Simulation summary

Compound  Symmetry  Case  Functional  Remark  Result
monoclinic HfO2  -  Li_i–In_Hf, charge -1, spin 1/2, about C1 symmetry, nucleus: O with 4 Hf at 2.14 to 2.24 Å, 3.84 Å from the atom with the most spin  HSE06 hybrid DFT  this charge is never the stable one  ¹⁷O A_iso -2.30 MHz; A_dip(¹⁷O) (A∥ = A_iso + 2A_dip) -3.39 MHz; e²qQ/h for ¹⁷O -0.77 MHz; ηQ 0.22; net spin within the atom's Voronoi cell 0.042 electrons; atomic p spin population ρp (PAW sphere) 0.011 electrons
beta-Ga2O3  C2/m  Mg on Ga's site next to Zn on Ga's site, charge 0, spin 1, on the Ga site with 4 O at a mean 1.84 Å and the Ga site with 6 O at a mean 2.00 Å, about C1 symmetry, nucleus: O with 1 Ga at 1.89 Å, 1 Zn at 1.98 Å and 1 Mg at 2.07 Å, with the most spin  PBEsol on HSE06 geometries  the ground state is unsure  ¹⁷O A_iso -15.2 MHz; A_dip(¹⁷O) (A∥ = A_iso + 2A_dip) -44.3 MHz; e²qQ/h for ¹⁷O -6.98 MHz; net spin within the atom's Voronoi cell 0.583 electrons
monoclinic ZrO2  P21/c  Mg on Zr's site next to Ta on Zr's site, charge 0, spin 1/2, about C1 symmetry, nucleus: O with 3 Zr at 2.03 to 2.18 Å, 2.92 Å from the atom with the most spin  HSE06 hybrid DFT  this charge is never the stable one  ¹⁷O A_iso -3.91 MHz; A_dip(¹⁷O) (A∥ = A_iso + 2A_dip) -4.35 MHz; e²qQ/h for ¹⁷O -0.89 MHz; ηQ 0.54; net spin within the atom's Voronoi cell 0.024 electrons; s-orbital spin population in the atom's PAW sphere 0.001 electrons
sapphire (Al2O3)  -  Va_O–Y_Al, charge -1, spin 1/2, about C1 symmetry, nucleus: O with 4 Al at 1.84 to 2.05 Å, 2.99 Å from the atom with the most spin  r2SCAN on HSE06 geometries  in a test radical the isotropic part was over 25% off the all-electron value  ¹⁷O A_iso -57.9 MHz; A_dip(¹⁷O) (A∥ = A_iso + 2A_dip) -5.08 MHz
α-quartz SiO2  -  Ge_Si–Ga_Si, charge +1, spin 1, about C1 symmetry, nucleus: O with 1 Si at 1.61 Å and 1 Ga at 1.74 Å, 2.82 Å from the atom with the most spin  PBEsol on HSE06 geometries  not a gapped ground state in this method  ¹⁷O A_iso -2.79 MHz; A_dip(¹⁷O) (A∥ = A_iso + 2A_dip) 6.52 MHz; e²qQ/h for ¹⁷O -4.43 MHz; net spin within the atom's Voronoi cell 0.163 electrons
cubic Y2O3  -  H_i–Va_Y, charge -1, spin 1/2, on the Y site with 6 O at a mean 2.28 Å, about C1 symmetry, nucleus: O with 3 Y at 2.19 to 2.21 Å and 1 H at 2.34 Å, 3.16 Å from the atom with the most spin  HSE06 hybrid DFT  this charge is never the stable one  ¹⁷O A_iso -4.56 MHz; A_dip(¹⁷O) (A∥ = A_iso + 2A_dip) -4.41 MHz; e²qQ/h for ¹⁷O -0.82 MHz; ηQ 0.13; net spin within the atom's Voronoi cell 0.025 electrons; s-orbital spin population in the atom's PAW sphere 0.001 electrons
hafnon (HfSiO4)  -  Y_Hf–Y_Hf, charge 0, spin 1, about C2h symmetry, nucleus: O with 1 Si at 1.61 Å, 1 Y at 2.20 Å and 1 Hf at 2.23 Å, 2.91 Å from the atom with the most spin, mean of 4 alike  DD-PBE0 on HSE06 geometries  -  ¹⁷O A_iso -2.89 MHz; A_dip(¹⁷O) (A∥ = A_iso + 2A_dip) -2.85 MHz; net spin within the atom's Voronoi cell 0.033 electrons
ordered Hf0.5Zr0.5O2  Pc, #7  Va_O–Ga_Hf, polar orthorhombic phase, Hf and Zr in alternate (001) planes, charge -2, spin 1/2, on the O site with 2 Hf and 1 Zr at a mean 2.11 Å, about C1 symmetry, nucleus: O with 2 Zr at 2.10 to 2.15 Å and 1 Hf at 2.14 Å, 4.08 Å from the atom with the most spin  DD-PBE0 on HSE06 geometries  -  ¹⁷O A_iso -13.2 MHz; A_dip(¹⁷O) (A∥ = A_iso + 2A_dip) -1.78 MHz; e²qQ/h for ¹⁷O -1.24 MHz; net spin within the atom's Voronoi cell 0.014 electrons
MgO  Fm-3m  Cr on Mg's site, charge 0, spin 2, about D4h symmetry, nucleus: O with 5 Mg at 2.05 to 2.11 Å and 1 Cr at 2.17 Å, 2.17 Å from the atom with the most spin, mean of 4 alike  HSE06 hybrid DFT  -  ¹⁷O A_iso -8.65 MHz; A_dip(¹⁷O) (A∥ = A_iso + 2A_dip) -0.58 MHz; e²qQ/h for ¹⁷O -0.27 MHz; ηQ 0.53; net spin within the atom's Voronoi cell 0.056 electrons; s-orbital spin population in the atom's PAW sphere 0.004 electrons